DFT results

| Formula | System | Functional | Remark | Result |
|---|---|---|---|---|
| Ru(0001) surface with a full monolayer of hydrogen adsorbed at fcc sites | reaction HfCp(NMe2)3 → Hf(C5H5)(NMe2)2* + NMe2* (HfCp(NMe2)3 = (cyclopentadienyl)tris(dimethylamido)hafnium), 1.01 nm² periodic slab, gas held at 10 Pa | transition-state theory on rev-vdW-DF2//r2SCAN+rVV10 | this method missed its lab check on sticking probabilities; a lower, reacted state exists; an approximate top, which may be no true saddle; another reaction may be faster; crowded by its periodic images; the product can fall back, so it assumes a further step that takes 1 s; with estimated vibrations | log10(net TOF / s⁻¹) at 250 °C, without competing reactions -18.9; log10(net TOF / s⁻¹) at 350 °C, without competing reactions -18.7; log10(net TOF / s⁻¹) at 450 °C, without competing reactions -18.5 |
| bare W(110) | reaction C3H7O* → C3H7* + O* at a full inhibitor layer of isopropanol (bound by iPrOH → C3H7O* + ½ H2; 4.0 per nm²), 1.48 nm² cell | transition-state theory on optB88-vdW//r2SCAN+rVV10 | r2SCAN+rVV10 missed its lab check on layers' densities and losses; a higher saddle may lie on the way; an unconfirmed saddle; an upper limit; its electronic state is in doubt; the loss may only thin the layer; the product can fall back, so it assumes a further step that takes 1 s; the products may lie far above their lowest places; with estimated vibrations | log10(net TOF / s⁻¹) at 150 °C, without competing reactions 5.4; log10(net TOF / s⁻¹) at 250 °C, without competing reactions 5.8; log10(net TOF / s⁻¹) at 350 °C, without competing reactions 4.9; log10(net TOF / s⁻¹) at 450 °C, without competing reactions 4.2 |
| amorphous HfO2 with 6.7 OH per nm² | reaction C7H5O2* + H* → PhCOOH at a full inhibitor layer of benzoic acid (bound by PhCOOH + OH* → C7H5O2* + H2O; 5.0 per nm²), 1.19 nm² cell | transition-state theory on r2SCAN+rVV10 | this method missed its lab check on layers' densities and losses; one patch of a glass that a learned potential made; the loss may only thin the layer | log10(net TOF / s⁻¹) at 150 °C, without competing reactions -1.1; log10(net TOF / s⁻¹) at 250 °C, without competing reactions 2.8; log10(net TOF / s⁻¹) at 350 °C, without competing reactions 5.5; log10(net TOF / s⁻¹) at 450 °C, without competing reactions 7.3 |
| Cu(111) (clean surface) | reaction Ru(PhEt)(Et-chd) → Ru(Et-chd)* + PhEt* (Ru(PhEt)(Et-chd) = (1-ethyl-1,4-cyclohexadiene)(ethylbenzene)ruthenium) at a full inhibitor layer of 3-hexyne (bound by hexyne → C6H9* + ½ H2; 2.7 per nm²), less one molecule per cell,, 1.48 nm² periodic slab, gas held at 10 Pa | transition-state theory on r2SCAN+rVV10 | not checked against measurements; a by-product's leaving isn't counted; from a constrained structure, not a true saddle; the inhibitors move aside, over an unknown barrier; the product can fall back, so it assumes a further step that takes 1 s; with estimated vibrations | log10(net TOF / s⁻¹) at 150 °C, without competing reactions -8.5; log10(net TOF / s⁻¹) at 250 °C, without competing reactions -9.2; log10(net TOF / s⁻¹) at 350 °C, without competing reactions -9.7 |
| amorphous Al2O3 with 7.2 OH per nm² | reaction O-H* + WOCl4 → O-WOCl3* + HCl at a full inhibitor layer of aniline (bound by aniline + OH* → C6H6N* + H2O; 4.5 per nm²), 1.11 nm² cell, gas at 10 Pa | transition-state theory on optB88-vdW//r2SCAN+rVV10 | not checked against measurements; from a constrained structure, not a true saddle; its electronic state is in doubt; one patch of a glass that a learned potential made; the final products' energy is unknown; the slab has a lower form; with estimated vibrations | log10(net TOF / s⁻¹) at 250 °C, without competing reactions -35.7; log10(net TOF / s⁻¹) at 400 °C, without competing reactions -27.9; log10(net TOF / s⁻¹) at 550 °C, without competing reactions -22.9 |
| amorphous SiO2 with 4.1 OH per nm² | reaction [C10H22Si]H* + RuO4 → [C10H22Si]ORuO2(OH)* at a full inhibitor layer of (dimethylamino)dimethyl(octyl)silane (bound by SiMe2(nOct)(NMe2) + H* → SiC10H23* + C2H7N; 2.8 per nm²), less one molecule per cell,, 1.45 nm² cell, gas at 10 Pa | transition-state theory on HSE06-D3(BJ)//r2SCAN+rVV10 | not checked against measurements; its electronic state is in doubt; one patch of a glass that a learned potential made; the reference layer relaxed to a lower form; the slab has a lower form; with estimated vibrations | log10(net TOF / s⁻¹) at 150 °C, without competing reactions -4.1; log10(net TOF / s⁻¹) at 250 °C, without competing reactions -3.1; log10(net TOF / s⁻¹) at 350 °C, without competing reactions -2.4 |
| bare TiN(100) surface | reaction Mo(CO)6 → Mo(CO)5* + CO* at a full inhibitor layer of 1-octanethiol (bound by OctSH → C8H17S* + ½ H2; 5.6 per nm²), 1.78 nm² periodic slab, gas held at 10 Pa | transition-state theory on r2SCAN+rVV10 | not checked against measurements; from a constrained structure, not a true saddle; other bonds change too; the final products' energy is unknown; with estimated vibrations | log10(net TOF / s⁻¹) at 150 °C, without competing reactions -101.1; log10(net TOF / s⁻¹) at 250 °C, without competing reactions -82.2; log10(net TOF / s⁻¹) at 350 °C, without competing reactions -69.3 |
| Co(0001) (clean surface) | reaction [C4H9O3P]H* + MoO2Cl2 → [C4H9O3P]MoOCl2(OH)* at a full inhibitor layer of butylphosphonic acid (bound by BuPO3H2 → PC4H10O3* + ½ H2; 5.4 per nm²), less one molecule per cell,, 1.47 nm² periodic slab, gas held at 10 Pa | transition-state theory on rev-vdW-DF2//r2SCAN+rVV10 | not checked against measurements; from a constrained structure, not a true saddle; the product can fall back, so it assumes a further step that takes 1 s; the top may be a constrained point on the way into the layer; with estimated vibrations | log10(net TOF / s⁻¹) at 250 °C, without competing reactions -5.5; log10(net TOF / s⁻¹) at 400 °C, without competing reactions -7.2; log10(net TOF / s⁻¹) at 550 °C, without competing reactions -8.3 |
| amorphous TiO₂ with 4.1 OH per nm², functionalized through O-H* + Mo(cht)(CO)₃ → O-Mo(CO)₃(cht·H)*, cht = cycloheptatriene | reaction Mo(CO)3(cht·H)* + H2 → MoH(CO)3* + cht·H2, 1.46 nm² periodic slab, gas held at 10 Pa | transition-state theory on ωB97M-V//r2SCAN+rVV10 | not checked against measurements; one patch of a glass that a learned potential made; with estimated vibrations | log10(net TOF / s⁻¹) at 150 °C, without competing reactions -10.0; log10(net TOF / s⁻¹) at 250 °C, without competing reactions -7.6; log10(net TOF / s⁻¹) at 350 °C, without competing reactions -5.9; log10(net TOF / s⁻¹) at 450 °C, without competing reactions -4.8 |
| disordered RuO2 layer on Ru(0001), with 3.8 OH per nm² (a model of ruthenium's native oxide) | reaction [C4H9S]* + Hf(NMe2)4 → NMe2* + [C4H9S]Hf(NMe2)3 (Hf(NMe2)4 = tetrakis(dimethylamido)hafnium) at a full inhibitor layer of butanethiol (bound by BuSH + OH* → C4H9S* + H2O; 3.8 per nm²), 1.57 nm² cell, gas at 10 Pa | transition-state theory on rev-vdW-DF2//r2SCAN+rVV10 | not checked against measurements; from a constrained structure, not a true saddle; its electronic state is in doubt; one patch of a glass that a learned potential made; the separated products may be too high; with estimated vibrations | log10(net TOF / s⁻¹) at 150 °C, without competing reactions -18.2; log10(net TOF / s⁻¹) at 250 °C, without competing reactions -15.7; log10(net TOF / s⁻¹) at 350 °C, without competing reactions -14.0 |
| amorphous WO3 with 4.1 OH per nm² (a model of tungsten's native oxide), carrying the product of O-H* + Ru(cymene)(chd) → O-Ru(chd)(cymene·H)* | reaction Ru(chd)(cymene·H)* + H2 → RuH(chd)* + cymene·H2 (with further changes of bonds), 1.46 nm² periodic slab, gas held at 10 Pa | transition-state theory on r2SCAN+rVV10 | not checked against measurements; a lower path may exist; one patch of a glass that a learned potential made; other bonds change too | log10(net TOF / s⁻¹) at 150 °C, without competing reactions -8.8; log10(net TOF / s⁻¹) at 250 °C, without competing reactions -6.3; log10(net TOF / s⁻¹) at 350 °C, without competing reactions -4.6; log10(net TOF / s⁻¹) at 450 °C, without competing reactions -3.4 |
| bare cubic-phase TaN(100) with a distortion | reaction MoCl5 → MoCl4* + Cl*, 1.54 nm² periodic slab, gas held at 10 Pa | transition-state theory on optB88-vdW//r2SCAN+rVV10 | r2SCAN+rVV10 missed its lab check on sticking probabilities; a structure isn't fully relaxed; from a constrained structure, not a true saddle; includes a rearrangement of the surface; its electronic state is in doubt; the ideal slab's distortion is peculiar to this cell; the product can fall back, so it assumes a further step that takes 1 s; with estimated vibrations | log10(net TOF / s⁻¹) at 150 °C, without competing reactions 2.7; log10(net TOF / s⁻¹) at 250 °C, without competing reactions 2.3; log10(net TOF / s⁻¹) at 350 °C, without competing reactions 1.8; log10(net TOF / s⁻¹) at 450 °C, without competing reactions 1.5 |